Calculated properties

| Compound | Symmetry | Theory | Result |
|---|---|---|---|
| HgTc2O8 | P-3 | DFT-HSE06 | calculated lowest direct bandgap 3.75 eV |
| Zr2Nb4In | I4/mmm | DFT-PBEsol | electron-phonon-coupling-weighted log-average phonon energy 13.0 meV; London magnetic penetration depth of the defect-free crystal 58 nm; ξ0 (clean limit) 24 nm; superconducting gap variation over the Fermi surface 38 %; product λ⟨ω²⟩ of EPC constant and mean square phonon frequency 266 meV² |
| rubidium copper selenide (Rb3Cu5Se5) | C2221 | DFT-PBEsol | heat of formation -0.47 eV per atom |
| Li2MgTiO4 | Pc | DFT-r2SCAN | electronic contribution to the dielectric constant 3.09; minimum optical phonon frequency at q = 0 148 cm⁻¹; ω_max(Γ) with LO–TO splitting 864 cm⁻¹; average frequency of the IR-active modes 448 cm⁻¹ |
| NiSiO3 | R-3 | r2SCAN+U | average volume per atom 8.7 A^3/atom |
| Cu-In-Ga compound Cu2In3Ga | P-4m2 | DFT-r2SCAN | average volume per atom 19.6 A^3/atom |
| 4H-BaRuO3 | P63/mmc | DFT-r2SCAN | ωp,mid/ωp,max (principal values) 1; solar absorption efficiency of a flat surface 73 %; visible light transmittance of a film 10 nm thick 87 %; −Re(ε)/Im(ε) at a wavelength of 633 nm 0.00; reflectance at 633 nm 14 %; absolute reflectance anisotropy between polarizations at 633 nm 19 points |
| MoB2S4 | R-3m | r2SCAN+rVV10 | mean free path above which phonons carry half of the heat at 300 K (Boltzmann transport, r²SCAN) 167.2 nm; Tr(κL)/3 of the isotopically pure material at 300 K (BTE, r2SCAN functional) 107.35 W m⁻¹ K⁻¹; four-phonon contribution to the total scattering rate of heat-carrying phonons at 300 K (BTE, r2SCAN) 3.0 % |